Simulation summary

NbRuAl$_2$ (100) [I$\bar{4}$m2] (film 3.9 angstroms in thickness) was studied in PBEsol, where its DOS near E$_F$ (about ±0.2 eV) equals 0.967 states/eV per atom.

A (110) film of EuO (about 9 Å thick, with Y for the outermost Eu) was studied in PBEsol (remark: doubtful), where its DOS near E$_F$ (about ±0.2 eV) equals 0.804 states/eV per atom and its spin polarization near E$_F$ equals 68.03 %.

VNbO$_4$ (100) [P$\bar{4}$2$_1$m] (film 7.1 angstroms in thickness) was studied in RPBE, where its DOS near E$_F$ (about ±0.2 eV) equals 0.392 states/eV per atom, its spin polarization near E$_F$ equals 94.88 % and its maximum spin magnetic moment on a single atom equals 1.892 μ_B.

Within PBEsol, TaNb$_2$N$_3$ (10$\bar{1}$0) [P$\bar{6}$2m] (film 13.4 angstroms in thickness) is found to have a DOS near E$_F$ (about ±0.2 eV) of 0.376 states/eV per atom.

Within LDA, TaWO$_4$ [Cmmm] is found to have a DOS near E$_F$ (about ±0.2 eV) of 0.443 states/eV per atom.

Within PBE, a film with its surfaces parallel to the (010) planes of TaWSi$_4$ (thickness ≈ 8 Å, indexed as {001} in the underlying tetragonal cell, Ge substituted for the outermost Si) (remark: doubtful) is found to have a DOS near E$_F$ (about ±0.2 eV) of 0.440 states/eV per atom.

Within PBE+D3(BJ), HfTe$_3$ [P2$_1$/m] is found to have a DOS near E$_F$ (about ±0.2 eV) of 0.331 states/eV per atom.

Within LDA, a sheet of 1T-TiSSe [P3m1] (2 layers) is found to have a DOS near E$_F$ (about ±0.2 eV) of 0.260 states/eV per atom.

TiTaC$_2$ (11$\bar{2}$0) [R$\bar{3}$m] (film 9.3 angstroms in thickness) was studied in WC, where its DOS near E$_F$ (about ±0.2 eV) equals 0.370 states/eV per atom.

A film with its surfaces parallel to the (110) planes of ScAu$_2$In (thickness t ≈ 7 Å) was studied in PBEsol (remark: doubtful), where its DOS near E$_F$ (about ±0.2 eV) equals 0.639 states/eV per atom.

BaNa$_9$ [P$\bar{6}$m2] was studied in PBE, where its DOS near E$_F$ (about ±0.2 eV) equals 0.619 states/eV per atom.

A sheet of NbMoSe4 [Pmma] (4 layers) was studied in PBE+D3(BJ) (remark: doubtful: the cell may not be fully relaxed), where its DOS near E$_F$ (about ±0.2 eV) equals 0.620 states/eV per atom.

Within BLYP, the (10-10) surface of Cu5Zn [P-3m1] (4.4 Å film) (remark: doubtful) is found to have a DOS near E$_F$ (about ±0.2 eV) of 0.366 states/eV per atom.

Within PBEsol, TiVO$_4$ (100) [I$\bar{4}$m2] (film 3.7 angstroms in thickness) is found to have a DOS near E$_F$ (about ±0.2 eV) of 0.555 states/eV per atom, a spin polarization near E$_F$ of 68.74 % and a maximum spin magnetic moment on a single atom of 0.497 μ_B.

Within PBEsol, Pd (111) [Fm$\bar{3}$m] (film 6.8 angstroms in thickness) is found to have a DOS near E$_F$ (about ±0.2 eV) of 2.533 states/eV per atom.

The (100) surface of VOTe [Cmmm] (6.4 Å film) was studied in PBE, where its DOS near E$_F$ (about ±0.2 eV) equals 0.437 states/eV per atom, its spin polarization near E$_F$ equals 93.82 % and its maximum spin magnetic moment on a single atom equals 1.232 μ_B.

The (110) surface of AgNiCuAl [P4mm] (8.2 Å film) was studied in r2SCAN (remark: doubtful), where its DOS near E$_F$ (about ±0.2 eV) equals 0.466 states/eV per atom.

Within LDA, NiAs-type AuSn (10$\bar{1}$0) (film 18.8 angstroms in thickness) (remark: doubtful) is found to have a DOS near E$_F$ (about ±0.2 eV) of 0.349 states/eV per atom.

The (110) surface of Mo5As4 [I4/m] (6.8 Å film) was studied in PBE, where its DOS near E$_F$ (about ±0.2 eV) equals 0.871 states/eV per atom.

Within RPBE, Mn$_2$Fe$_3$ (001) [Fmmm] (film 9.9 angstroms in thickness) is found to have a DOS near E$_F$ (about ±0.2 eV) of 1.337 states/eV per atom, a spin polarization near E$_F$ of 34.73 % and a maximum spin magnetic moment on a single atom of 2.384 μ_B.

Ta$_2$NbN$_3$ (10$\bar{1}$0) [P$\bar{6}$2m] (film 18.0 angstroms in thickness) was studied in PBEsol, where its DOS near E$_F$ (about ±0.2 eV) equals 0.312 states/eV per atom.

CoAl$_7$ (110) [P2/m] (film 9.6 angstroms in thickness) was studied in PBEsol (remark: doubtful), where its DOS near E$_F$ (about ±0.2 eV) equals 0.443 states/eV per atom.

D023 TiAl$_3$ (100) [I4/mmm] (film 7.8 angstroms in thickness) was studied in r2SCAN, where its DOS near E$_F$ (about ±0.2 eV) equals 0.572 states/eV per atom.

Co$_2$NiSi$_6$ (11$\bar{2}$0) [P$\bar{3}$m1] (film 3.8 angstroms in thickness) was studied in PBEsol, where its DOS near E$_F$ (about ±0.2 eV) equals 0.500 states/eV per atom.